Relaxed structures from a DFT study of these cases, among others:
- the reaction 1/2 Cl2(g) → Cl(surface) on initially bare 4H-SiC(11-20), after adsorbing 1.9 Cl per nm²
- the reaction Cl(g) → Cl(surface) on initially bare 4H-SiC(11-20), after adsorbing 1.9 Cl per nm²
- the reaction HCl(g) → Cl(surface) + 1/2 H2(g) on initially bare 4H-SiC(11-20), after adsorbing 1.9 Cl per nm²
- the removal of one surface atom as SiCl(g) on initially bare 4H-SiC(11-20), after adsorbing 1.9 Cl per nm²
- the removal of one surface atom as Si(g) on bare 4H-SiC(11-20)
- the reaction 1/2 Cl2(g) → Cl(surface) on initially bare 4H-SiC(11-20), after adsorbing 3.7 Cl per nm²
- the reaction Cl(g) → Cl(surface) on initially bare 4H-SiC(11-20), after adsorbing 3.7 Cl per nm²
- the reaction HCl(g) → Cl(surface) + 1/2 H2(g) on initially bare 4H-SiC(11-20), after adsorbing 3.7 Cl per nm²

They can include metastable forms and reference structures, such as a clean host or a free molecule. Learned potentials proposed many of the starting structures, and made any amorphous part.

The surface at one coverage (C56Cl2Si56, net moment 2 μB), relaxed in r2SCAN+rVV10 with the first 48 atoms held:
114
Lattice="10.6518 0 0 0 10.0683 0 0 0 29" pbc="T T F"
C 5.323 3.176 2
C 10.648 3.176 2
C 0.009 8.21 2
C 5.334 8.21 2
C 3.58 0.685 2.093
C 8.906 0.686 2.093
C 1.751 5.72 2.093
C 7.077 5.72 2.093
Si 0.177 4.915 2.233
Si 5.503 4.915 2.233
Si 5.154 9.95 2.233
Si 10.48 9.95 2.233
Si 3.742 2.418 2.278
Si 9.068 2.418 2.278
Si 1.589 7.452 2.278
Si 6.915 7.453 2.278
Si 2.654 0.008 3.533
Si 7.98 0.009 3.532
C 0.896 0.635 3.545
C 6.222 0.635 3.545
Si 0.884 2.519 3.497
Si 6.21 2.519 3.497
Si 2.677 5.043 3.533
Si 8.003 5.043 3.533
C 4.435 5.669 3.545
C 9.761 5.669 3.545
Si 4.447 7.553 3.497
Si 9.773 7.553 3.497
C 2.646 3.164 3.559
C 7.971 3.164 3.558
C 2.685 8.198 3.559
C 8.011 8.198 3.559
C 3.536 0.614 5.109
C 8.862 0.615 5.109
Si 3.553 2.506 5.117
Si 8.879 2.507 5.117
C 0.009 3.133 5.095
C 5.335 3.133 5.095
Si 0.018 5.021 5.114
Si 5.344 5.021 5.114
C 1.795 5.648 5.109
C 7.121 5.649 5.109
Si 1.778 7.54 5.117
Si 7.104 7.542 5.118
C 5.322 8.167 5.095
C 10.648 8.167 5.095
Si 5.313 10.055 5.114
Si 10.639 10.055 5.114
C 0.888 0.616 6.643
Si 0.883 2.511 6.642
Si 6.209 2.509 6.64
C 2.659 3.142 6.644
C 7.984 3.143 6.645
Si 2.671 5.03 6.644
Si 7.991 5.03 6.646
C 9.769 5.65 6.643
Si 4.448 7.543 6.64
Si 9.774 7.545 6.642
C 2.673 8.177 6.645
C 7.998 8.177 6.644
Si 2.666 10.063 6.646
Si 7.986 10.065 6.644
C 6.208 0.615 6.652
C 4.449 5.649 6.652
C 3.542 0.612 8.18
C 8.862 0.613 8.176
Si 3.548 2.501 8.172
Si 8.88 2.503 8.171
C 0.008 3.133 8.19
C 5.323 3.139 8.187
Si 0.016 5.021 8.174
Si 5.338 5.03 8.205
C 1.795 5.646 8.176
C 7.115 5.647 8.18
Si 1.777 7.537 8.171
Si 7.109 7.535 8.172
C 5.335 8.173 8.187
C 10.65 8.167 8.19
Si 5.319 10.064 8.205
Si 10.641 10.056 8.174
C 0.91 0.632 9.735
Si 6.22 2.505 9.737
C 2.64 3.167 9.72
C 7.968 3.161 9.731
C 9.747 5.666 9.735
Si 4.438 7.539 9.737
C 2.689 8.195 9.731
C 8.017 8.201 9.72
Si 2.67 0.008 9.757
Si 7.976 0.015 9.757
C 6.209 0.624 9.765
Si 0.877 2.516 9.785
Si 2.681 5.049 9.757
Si 7.987 5.042 9.757
C 4.448 5.658 9.766
Si 9.78 7.55 9.785
Si 9.077 2.417 11.006
Si 0.162 4.916 11.045
Si 1.58 7.452 11.006
Si 10.495 9.951 11.045
Si 3.641 2.391 11.053
Si 7.016 7.425 11.053
C 3.574 0.665 11.195
C 8.932 0.69 11.168
C 5.235 3.246 11.153
C 1.726 5.724 11.168
C 7.083 5.699 11.195
C 5.422 8.28 11.153
Si 5.262 0.032 11.326
C 0.001 3.179 11.282
Si 5.395 5.066 11.326
C 0.005 8.213 11.282
Cl 6.14 0.664 13.082
Cl 4.518 5.699 13.082

The surface at one coverage (C56Cl4Si56, net moment 2 μB), relaxed in r2SCAN+rVV10 with the first 48 atoms held:
116
Lattice="10.6518 0 0 0 10.0683 0 0 0 29" pbc="T T F"
C 5.323 3.176 2
C 10.648 3.176 2
C 0.009 8.21 2
C 5.334 8.21 2
C 3.58 0.685 2.093
C 8.906 0.686 2.093
C 1.751 5.72 2.093
C 7.077 5.72 2.093
Si 0.177 4.915 2.233
Si 5.503 4.915 2.233
Si 5.154 9.95 2.233
Si 10.48 9.95 2.233
Si 3.742 2.418 2.278
Si 9.068 2.418 2.278
Si 1.589 7.452 2.278
Si 6.915 7.453 2.278
Si 2.654 0.008 3.533
Si 7.98 0.009 3.532
C 0.896 0.635 3.545
C 6.222 0.635 3.545
Si 0.884 2.519 3.497
Si 6.21 2.519 3.497
Si 2.677 5.043 3.533
Si 8.003 5.043 3.533
C 4.435 5.669 3.545
C 9.761 5.669 3.545
Si 4.447 7.553 3.497
Si 9.773 7.553 3.497
C 2.646 3.164 3.559
C 7.971 3.164 3.558
C 2.685 8.198 3.559
C 8.011 8.198 3.559
C 3.536 0.614 5.109
C 8.862 0.615 5.109
Si 3.553 2.506 5.117
Si 8.879 2.507 5.117
C 0.009 3.133 5.095
C 5.335 3.133 5.095
Si 0.018 5.021 5.114
Si 5.344 5.021 5.114
C 1.795 5.648 5.109
C 7.121 5.649 5.109
Si 1.778 7.54 5.117
Si 7.104 7.542 5.118
C 5.322 8.167 5.095
C 10.648 8.167 5.095
Si 5.313 10.055 5.114
Si 10.639 10.055 5.114
C 0.886 0.616 6.649
Si 0.887 2.506 6.638
Si 6.205 2.505 6.644
C 2.659 3.142 6.644
C 7.983 3.142 6.643
Si 2.666 5.029 6.647
Si 7.991 5.026 6.643
C 4.444 5.651 6.644
C 9.768 5.652 6.643
Si 4.445 7.547 6.637
Si 9.776 7.548 6.637
C 8 8.177 6.645
Si 2.666 10.061 6.647
Si 7.987 10.066 6.644
C 6.21 0.613 6.651
C 2.67 8.173 6.65
Si 5.321 0.002 8.212
Si 10.65 0.002 8.201
C 3.539 0.607 8.176
C 8.869 0.611 8.173
Si 3.549 2.496 8.176
Si 8.868 2.497 8.172
C 5.329 3.126 8.19
C 10.645 3.136 8.189
Si 0.019 5.026 8.167
Si 5.335 5.012 8.174
C 1.789 5.648 8.181
C 7.112 5.643 8.179
Si 1.79 7.54 8.196
Si 7.105 7.534 8.168
C 0.017 8.183 8.179
C 5.333 8.175 8.18
Si 7.984 0.013 9.748
Si 0.897 2.486 9.737
C 2.63 3.157 9.719
C 7.959 3.163 9.716
C 4.414 5.673 9.737
C 9.745 5.688 9.722
Si 4.422 7.551 9.72
Si 9.793 7.566 9.704
C 2.665 8.185 9.749
C 8.031 8.194 9.721
Si 2.679 0.007 9.769
C 0.897 0.606 9.764
C 6.224 0.614 9.766
Si 6.19 2.503 9.796
Si 2.65 5.031 9.767
Si 7.989 5.036 9.753
Si 3.713 2.42 11.032
Si 5.48 4.907 11.04
Si 0.171 5.016 11.048
Si 6.997 7.422 11.027
C 8.938 0.666 11.147
Si 8.957 2.388 11.056
C 5.414 8.268 11.127
C 3.621 0.698 11.152
C 10.549 3.245 11.163
C 1.762 5.68 11.219
C 7.061 5.693 11.193
Si 5.278 0.023 11.337
Si 10.614 0.031 11.313
C 5.3 3.188 11.263
Si 1.819 7.48 11.275
C 0.063 8.215 11.25
Cl 9.785 7.474 12.641
Cl 2.787 8.018 13.016
Cl 6.175 0.428 13.145
Cl 0.761 0.723 13.076

The surface at one coverage (C56Cl4Si56, net moment 4 μB), relaxed in r2SCAN+rVV10 with the first 48 atoms held:
116
Lattice="10.6518 0 0 0 10.0683 0 0 0 29" pbc="T T F"
C 5.323 3.176 2
C 10.648 3.176 2
C 0.009 8.21 2
C 5.334 8.21 2
C 3.58 0.685 2.093
C 8.906 0.686 2.093
C 1.751 5.72 2.093
C 7.077 5.72 2.093
Si 0.177 4.915 2.233
Si 5.503 4.915 2.233
Si 5.154 9.95 2.233
Si 10.48 9.95 2.233
Si 3.742 2.418 2.278
Si 9.068 2.418 2.278
Si 1.589 7.452 2.278
Si 6.915 7.453 2.278
Si 2.654 0.008 3.533
Si 7.98 0.009 3.532
C 0.896 0.635 3.545
C 6.222 0.635 3.545
Si 0.884 2.519 3.497
Si 6.21 2.519 3.497
Si 2.677 5.043 3.533
Si 8.003 5.043 3.533
C 4.435 5.669 3.545
C 9.761 5.669 3.545
Si 4.447 7.553 3.497
Si 9.773 7.553 3.497
C 2.646 3.164 3.559
C 7.971 3.164 3.558
C 2.685 8.198 3.559
C 8.011 8.198 3.559
C 3.536 0.614 5.109
C 8.862 0.615 5.109
Si 3.553 2.506 5.117
Si 8.879 2.507 5.117
C 0.009 3.133 5.095
C 5.335 3.133 5.095
Si 0.018 5.021 5.114
Si 5.344 5.021 5.114
C 1.795 5.648 5.109
C 7.121 5.649 5.109
Si 1.778 7.54 5.117
Si 7.104 7.542 5.118
C 5.322 8.167 5.095
C 10.648 8.167 5.095
Si 5.313 10.055 5.114
Si 10.639 10.055 5.114
C 6.21 0.615 6.65
Si 0.884 2.508 6.637
Si 6.21 2.508 6.637
C 2.659 3.142 6.643
C 7.984 3.143 6.643
Si 2.668 5.03 6.645
Si 7.994 5.03 6.645
C 4.447 5.649 6.65
Si 4.447 7.542 6.637
Si 9.773 7.542 6.637
C 2.673 8.176 6.643
C 7.999 8.177 6.643
Si 2.663 10.064 6.645
Si 7.989 10.065 6.645
C 0.884 0.614 6.65
C 9.773 5.649 6.65
C 3.542 0.613 8.175
C 8.868 0.613 8.175
Si 3.55 2.5 8.169
Si 8.876 2.5 8.169
C 5.322 3.14 8.182
C 10.648 3.14 8.182
Si 0.01 5.031 8.204
Si 5.336 5.031 8.204
C 1.789 5.647 8.175
C 7.115 5.647 8.175
Si 1.781 7.534 8.169
Si 7.107 7.534 8.169
C 0.009 8.174 8.182
C 5.335 8.174 8.182
Si 5.321 10.066 8.204
Si 10.647 10.066 8.204
Si 0.891 2.506 9.729
Si 6.217 2.506 9.729
C 2.637 3.169 9.715
C 7.963 3.169 9.715
Si 4.44 7.54 9.729
Si 9.766 7.54 9.729
C 2.694 8.203 9.715
C 8.02 8.203 9.715
Si 2.665 0.017 9.753
Si 7.991 0.017 9.753
C 0.897 0.626 9.755
C 6.223 0.626 9.755
Si 2.666 5.051 9.753
Si 7.992 5.051 9.753
C 4.434 5.66 9.755
C 9.76 5.66 9.755
Si 3.653 2.4 11.046
Si 8.979 2.4 11.046
Si 1.678 7.434 11.046
Si 7.004 7.434 11.046
C 5.246 3.25 11.145
C 10.572 3.25 11.145
C 0.085 8.284 11.145
C 5.411 8.284 11.145
C 3.607 0.679 11.157
C 8.933 0.679 11.157
C 1.725 5.713 11.157
C 7.051 5.713 11.157
Si 5.28 0.035 11.313
Si 10.605 0.035 11.313
Si 0.052 5.069 11.313
Si 5.378 5.069 11.313
Cl 0.817 0.645 13.081
Cl 6.143 0.645 13.081
Cl 4.514 5.678 13.082
Cl 9.84 5.678 13.082

The surface at one coverage (C56Cl8Si56), relaxed in r2SCAN+rVV10 with the first 48 atoms held:
120
Lattice="10.6518 0 0 0 10.0683 0 0 0 29" pbc="T T F"
C 5.323 3.176 2
C 10.648 3.176 2
C 0.009 8.21 2
C 5.334 8.21 2
C 3.58 0.685 2.093
C 8.906 0.686 2.093
C 1.751 5.72 2.093
C 7.077 5.72 2.093
Si 0.177 4.915 2.233
Si 5.503 4.915 2.233
Si 5.154 9.95 2.233
Si 10.48 9.95 2.233
Si 3.742 2.418 2.278
Si 9.068 2.418 2.278
Si 1.589 7.452 2.278
Si 6.915 7.453 2.278
Si 2.654 0.008 3.533
Si 7.98 0.009 3.532
C 0.896 0.635 3.545
C 6.222 0.635 3.545
Si 0.884 2.519 3.497
Si 6.21 2.519 3.497
Si 2.677 5.043 3.533
Si 8.003 5.043 3.533
C 4.435 5.669 3.545
C 9.761 5.669 3.545
Si 4.447 7.553 3.497
Si 9.773 7.553 3.497
C 2.646 3.164 3.559
C 7.971 3.164 3.558
C 2.685 8.198 3.559
C 8.011 8.198 3.559
C 3.536 0.614 5.109
C 8.862 0.615 5.109
Si 3.553 2.506 5.117
Si 8.879 2.507 5.117
C 0.009 3.133 5.095
C 5.335 3.133 5.095
Si 0.018 5.021 5.114
Si 5.344 5.021 5.114
C 1.795 5.648 5.109
C 7.121 5.649 5.109
Si 1.778 7.54 5.117
Si 7.104 7.542 5.118
C 5.322 8.167 5.095
C 10.648 8.167 5.095
Si 5.313 10.055 5.114
Si 10.639 10.055 5.114
Si 0.888 2.512 6.65
Si 6.218 2.513 6.638
C 2.666 3.131 6.64
C 7.992 3.135 6.64
Si 2.665 5.013 6.648
Si 7.995 5.018 6.647
C 4.446 5.642 6.639
C 9.768 5.657 6.623
Si 4.437 7.536 6.609
Si 9.76 7.548 6.627
C 2.662 8.176 6.635
C 7.993 8.182 6.65
Si 2.665 10.064 6.65
Si 7.997 0.003 6.66
C 0.886 0.615 6.659
C 6.219 0.619 6.653
Si 0.01 5.007 8.139
Si 1.738 7.528 8.143
C 5.34 8.185 8.136
Si 0.002 0.025 8.211
Si 5.331 0.001 8.186
C 3.55 0.615 8.185
C 8.865 0.623 8.216
Si 3.515 2.51 8.235
Si 8.854 2.528 8.24
C 5.312 3.114 8.21
C 10.628 3.131 8.191
Si 5.354 4.996 8.162
C 1.781 5.651 8.188
C 7.11 5.657 8.194
Si 7.102 7.535 8.172
C 10.628 8.192 8.188
Si 6.34 2.456 9.631
Si 4.383 7.51 9.56
C 2.632 8.18 9.622
C 2.637 3.131 9.691
C 7.963 3.148 9.708
Si 2.696 4.934 9.725
Si 7.996 4.967 9.729
C 4.465 5.633 9.669
C 9.762 5.623 9.656
Si 9.747 7.479 9.678
Si 2.731 0.017 9.775
Si 0.929 2.605 9.759
C 7.961 8.163 9.757
Si 8.098 10.054 9.822
C 0.866 0.648 9.853
C 6.192 0.598 9.859
Si 0.085 4.855 11.077
Si 4.831 10.001 11.08
Si 10.304 10.02 11.133
C 1.777 5.631 11.248
Si 2.044 7.498 11.226
Si 6.944 7.624 11.234
C 5.077 8.124 11.197
Si 5.335 5.305 11.287
C 7.122 5.733 11.334
C 0.089 8.101 11.337
Cl 5.302 3.195 11.584
C 4.008 7.403 12.015
C 10.146 7.138 12.129
C 9.739 5.981 12.484
C 4.21 6.131 12.477
Si 2.604 5.314 12.88
Si 8.081 5.264 12.867
Cl 7.695 8.664 12.873
Cl 4.854 0.546 13.05
Cl 10.621 0.776 12.983
Cl 8.358 3.266 13.136
Cl 2.619 3.382 13.51
Cl 1.77 6.402 14.416
Cl 7.222 5.896 14.601

The surface at one coverage (C56Cl8Si56, net moment 8 μB), relaxed in r2SCAN+rVV10 with the first 48 atoms held:
120
Lattice="10.6518 0 0 0 10.0683 0 0 0 29" pbc="T T F"
C 5.323 3.176 2
C 10.648 3.176 2
C 0.009 8.21 2
C 5.334 8.21 2
C 3.58 0.685 2.093
C 8.906 0.686 2.093
C 1.751 5.72 2.093
C 7.077 5.72 2.093
Si 0.177 4.915 2.233
Si 5.503 4.915 2.233
Si 5.154 9.95 2.233
Si 10.48 9.95 2.233
Si 3.742 2.418 2.278
Si 9.068 2.418 2.278
Si 1.589 7.452 2.278
Si 6.915 7.453 2.278
Si 2.654 0.008 3.533
Si 7.98 0.009 3.532
C 0.896 0.635 3.545
C 6.222 0.635 3.545
Si 0.884 2.519 3.497
Si 6.21 2.519 3.497
Si 2.677 5.043 3.533
Si 8.003 5.043 3.533
C 4.435 5.669 3.545
C 9.761 5.669 3.545
Si 4.447 7.553 3.497
Si 9.773 7.553 3.497
C 2.646 3.164 3.559
C 7.971 3.164 3.558
C 2.685 8.198 3.559
C 8.011 8.198 3.559
C 3.536 0.614 5.109
C 8.862 0.615 5.109
Si 3.553 2.506 5.117
Si 8.879 2.507 5.117
C 0.009 3.133 5.095
C 5.335 3.133 5.095
Si 0.018 5.021 5.114
Si 5.344 5.021 5.114
C 1.795 5.648 5.109
C 7.121 5.649 5.109
Si 1.778 7.54 5.117
Si 7.104 7.542 5.118
C 5.322 8.167 5.095
C 10.648 8.167 5.095
Si 5.313 10.055 5.114
Si 10.639 10.055 5.114
C 0.881 0.615 6.649
C 6.207 0.615 6.649
Si 0.886 2.509 6.635
Si 6.212 2.509 6.635
C 2.662 3.14 6.647
C 7.988 3.14 6.647
Si 2.674 5.026 6.641
Si 7.999 5.026 6.641
C 4.45 5.649 6.649
C 9.776 5.649 6.649
Si 4.445 7.543 6.635
Si 9.771 7.543 6.635
C 2.669 8.174 6.647
C 7.995 8.174 6.648
Si 2.658 10.06 6.641
Si 7.984 10.061 6.64
C 3.538 0.614 8.175
C 8.864 0.614 8.175
Si 3.549 2.505 8.189
Si 8.875 2.505 8.189
C -0.001 3.137 8.171
C 5.325 3.137 8.171
Si 0.019 5.024 8.197
Si 5.345 5.024 8.197
C 1.793 5.648 8.175
C 7.119 5.648 8.175
Si 1.782 7.539 8.189
Si 7.108 7.539 8.189
C 0.006 8.171 8.171
C 5.332 8.171 8.171
Si 5.313 10.058 8.197
Si 10.639 10.058 8.197
Si 0.886 2.509 9.722
Si 6.212 2.509 9.721
C 2.652 3.144 9.727
C 7.978 3.144 9.727
Si 2.698 5.015 9.712
Si 8.024 5.016 9.712
Si 4.445 7.543 9.722
Si 9.771 7.543 9.721
C 2.68 8.178 9.727
C 8.005 8.178 9.727
Si 2.633 10.05 9.712
Si 7.959 10.05 9.712
C 0.875 0.623 9.751
C 6.201 0.623 9.751
C 4.456 5.657 9.751
C 9.782 5.657 9.752
C 3.606 0.686 11.086
C 8.932 0.686 11.086
C 5.22 3.218 11.105
C 10.546 3.218 11.105
C 1.725 5.72 11.086
C 7.051 5.72 11.086
C 0.112 8.252 11.105
C 5.437 8.252 11.105
Si 3.541 2.505 11.262
Si 8.867 2.505 11.262
Si 0.061 5.022 11.296
Si 5.387 5.022 11.296
Si 1.79 7.539 11.262
Si 7.116 7.539 11.262
Si 5.271 10.056 11.296
Si 10.597 10.056 11.296
Cl 2.627 3.12 12.988
Cl 7.952 3.12 12.988
Cl 2.704 8.153 12.989
Cl 8.03 8.153 12.989
Cl 0.58 0.614 13.137
Cl 5.906 0.614 13.137
Cl 4.752 5.648 13.137
Cl 10.078 5.648 13.137

The surface at one coverage (C56Cl12Si56), relaxed in r2SCAN+rVV10 with the first 48 atoms held:
124
Lattice="10.6518 0 0 0 10.0683 0 0 0 29" pbc="T T F"
C 5.323 3.176 2
C 10.648 3.176 2
C 0.009 8.21 2
C 5.334 8.21 2
C 3.58 0.685 2.093
C 8.906 0.686 2.093
C 1.751 5.72 2.093
C 7.077 5.72 2.093
Si 0.177 4.915 2.233
Si 5.503 4.915 2.233
Si 5.154 9.95 2.233
Si 10.48 9.95 2.233
Si 3.742 2.418 2.278
Si 9.068 2.418 2.278
Si 1.589 7.452 2.278
Si 6.915 7.453 2.278
Si 2.654 0.008 3.533
Si 7.98 0.009 3.532
C 0.896 0.635 3.545
C 6.222 0.635 3.545
Si 0.884 2.519 3.497
Si 6.21 2.519 3.497
Si 2.677 5.043 3.533
Si 8.003 5.043 3.533
C 4.435 5.669 3.545
C 9.761 5.669 3.545
Si 4.447 7.553 3.497
Si 9.773 7.553 3.497
C 2.646 3.164 3.559
C 7.971 3.164 3.558
C 2.685 8.198 3.559
C 8.011 8.198 3.559
C 3.536 0.614 5.109
C 8.862 0.615 5.109
Si 3.553 2.506 5.117
Si 8.879 2.507 5.117
C 0.009 3.133 5.095
C 5.335 3.133 5.095
Si 0.018 5.021 5.114
Si 5.344 5.021 5.114
C 1.795 5.648 5.109
C 7.121 5.649 5.109
Si 1.778 7.54 5.117
Si 7.104 7.542 5.118
C 5.322 8.167 5.095
C 10.648 8.167 5.095
Si 5.313 10.055 5.114
Si 10.639 10.055 5.114
C 0.889 0.618 6.647
C 6.22 0.615 6.64
Si 0.873 2.509 6.639
Si 6.22 2.509 6.63
C 2.644 3.149 6.639
Si 2.665 5.039 6.639
Si 8.002 5.031 6.646
C 4.444 5.647 6.618
C 9.78 5.641 6.631
Si 4.446 7.535 6.636
Si 2.665 10.059 6.638
Si 7.993 10.058 6.639
C 7.998 3.141 6.67
Si 9.779 7.535 6.65
C 2.67 8.171 6.66
C 7.999 8.168 6.656
Si 3.567 2.499 8.132
C 5.321 3.139 8.14
Si 5.336 0.006 8.189
C 3.553 0.613 8.152
C 8.881 0.603 8.162
Si 8.853 2.481 8.23
C 10.644 3.137 8.23
Si 5.313 5.028 8.19
Si 10.622 5.046 8.235
C 7.081 5.642 8.195
C 1.749 5.66 8.198
Si 7.117 7.533 8.197
Si 1.773 7.555 8.204
C 0.013 8.189 8.208
C 5.347 8.191 8.191
Si 0.008 10.066 8.196
Si 0.999 2.468 9.642
Si 2.795 5.001 9.569
Si 8.087 4.993 9.617
C 4.408 5.694 9.616
C 9.701 5.699 9.647
Si 4.402 7.461 9.621
Si 8.026 0.019 9.731
C 6.261 0.612 9.722
C 2.715 3.169 9.722
Si 9.78 7.488 9.728
C 7.999 8.181 9.74
Si 2.733 0.063 9.765
C 0.93 0.624 9.754
Si 6.063 2.51 9.756
C 7.899 3.154 9.817
C 2.679 8.208 9.762
Si 3.944 2.5 11.03
C 8.93 0.644 11.156
C 3.647 0.737 11.151
Si 5.294 0.119 11.25
Si 10.598 0.052 11.277
Si 8.668 2.352 11.32
Si 7.204 7.727 11.317
Si 1.849 7.762 11.344
C 0.022 8.203 11.349
C 5.389 8.25 11.342
Cl 0.078 3.235 11.485
Cl 1.77 5.614 11.504
Cl 6.946 5.585 11.498
C 4.358 7.979 12.147
C 9.809 7.892 12.512
C 3.196 7.901 12.708
C 8.431 7.879 12.667
Cl 3.913 3.548 12.817
Cl 0.865 0.541 13.075
Cl 6.142 0.545 13.09
Cl 8.105 3.144 13.123
Si 9.267 7.619 14.208
Si 3.278 7.651 14.538
Cl 5.154 6.99 14.988
Cl 9.196 5.805 15.119
Cl 1.923 6.239 15.062
Cl 9.377 9.037 15.644
Cl 2.923 9.349 15.563

The surface at one coverage (C56Cl16Si56), relaxed in r2SCAN+rVV10 with the first 48 atoms held:
128
Lattice="10.6518 0 0 0 10.0683 0 0 0 29" pbc="T T F"
C 5.323 3.176 2
C 10.648 3.176 2
C 0.009 8.21 2
C 5.334 8.21 2
C 3.58 0.685 2.093
C 8.906 0.686 2.093
C 1.751 5.72 2.093
C 7.077 5.72 2.093
Si 0.177 4.915 2.233
Si 5.503 4.915 2.233
Si 5.154 9.95 2.233
Si 10.48 9.95 2.233
Si 3.742 2.418 2.278
Si 9.068 2.418 2.278
Si 1.589 7.452 2.278
Si 6.915 7.453 2.278
Si 2.654 0.008 3.533
Si 7.98 0.009 3.532
C 0.896 0.635 3.545
C 6.222 0.635 3.545
Si 0.884 2.519 3.497
Si 6.21 2.519 3.497
Si 2.677 5.043 3.533
Si 8.003 5.043 3.533
C 4.435 5.669 3.545
C 9.761 5.669 3.545
Si 4.447 7.553 3.497
Si 9.773 7.553 3.497
C 2.646 3.164 3.559
C 7.971 3.164 3.558
C 2.685 8.198 3.559
C 8.011 8.198 3.559
C 3.536 0.614 5.109
C 8.862 0.615 5.109
Si 3.553 2.506 5.117
Si 8.879 2.507 5.117
C 0.009 3.133 5.095
C 5.335 3.133 5.095
Si 0.018 5.021 5.114
Si 5.344 5.021 5.114
C 1.795 5.648 5.109
C 7.121 5.649 5.109
Si 1.778 7.54 5.117
Si 7.104 7.542 5.118
C 5.322 8.167 5.095
C 10.648 8.167 5.095
Si 5.313 10.055 5.114
Si 10.639 10.055 5.114
C 0.884 0.617 6.65
C 6.209 0.617 6.65
Si 0.886 2.506 6.631
Si 6.211 2.506 6.63
Si 2.676 5.039 6.644
Si 8.002 5.04 6.644
C 4.454 5.644 6.618
C 9.78 5.643 6.618
Si 4.454 7.537 6.649
Si 9.78 7.537 6.646
Si 2.658 10.055 6.631
Si 7.984 10.056 6.629
C 2.661 3.146 6.664
C 7.987 3.147 6.663
C 2.673 8.169 6.658
C 7.999 8.169 6.657
C 3.533 0.609 8.148
C 8.861 0.611 8.143
Si 3.554 2.483 8.191
Si 8.88 2.485 8.19
C 5.316 3.141 8.188
C 10.644 3.138 8.192
Si 5.315 5.054 8.205
Si 10.641 5.051 8.207
C 1.764 5.649 8.199
C 7.089 5.651 8.197
Si 1.785 7.542 8.203
Si 7.108 7.544 8.203
C 0.019 8.186 8.195
C 5.343 8.186 8.204
Si 5.31 10.058 8.198
Si 10.637 10.058 8.197
Si 0.925 2.461 9.628
Si 6.252 2.467 9.622
Si 2.804 5.016 9.601
Si 8.125 5.02 9.602
C 4.418 5.698 9.614
C 9.739 5.698 9.611
Si 2.675 0.025 9.716
Si 8 0.029 9.708
Si 4.457 7.481 9.72
Si 9.777 7.482 9.701
C 2.696 8.201 9.741
C 8.02 8.205 9.735
C 0.874 0.606 9.778
C 6.201 0.615 9.772
C 2.64 3.158 9.78
C 7.965 3.163 9.777
C 3.56 0.656 11.119
C 8.888 0.66 11.108
Si 5.195 0.026 11.329
Si 10.512 0.01 11.333
Si 3.373 2.357 11.321
Si 8.694 2.357 11.314
Si 1.823 7.817 11.287
Si 7.166 7.835 11.297
C 0.008 8.151 11.283
C 5.349 8.172 11.301
Cl 0.038 3.322 11.428
Cl 5.365 3.324 11.42
Cl 1.977 5.682 11.562
Cl 7.28 5.7 11.573
C 10.358 7.399 12.461
C 5.074 7.531 12.548
Cl 2.857 3.103 13.149
Cl 8.155 3.102 13.135
Cl 2.495 8.427 13.076
Cl 7.894 8.476 13.059
Cl 0.468 0.664 13.189
Cl 5.808 0.676 13.186
C 10.311 6.683 13.449
C 5.082 6.998 13.646
Si 10.332 6.121 15.144
Cl 1.267 4.889 15.447
Si 5.049 6.77 15.419
Cl 8.673 5.087 15.677
Cl 5.122 4.79 15.873
Cl 3.377 7.58 16.236
Cl 6.614 7.756 16.255
Cl 10.477 7.753 16.344
